When BiSbSe3 in R3m (R3m order with 50% unlike pairs) is calculated with PBE0 (remark: doubtful: it includes the strain energy of another functional's geometry), the E − E(R3m order, 33% unlike pairs) is -7.456 meV/atom.
When Al2SeS in R3m (R3m order with 17% unlike pairs) is calculated with PBE+D3(BJ), the E − E(R3m order, 33% unlike pairs) is -0.025 meV/atom.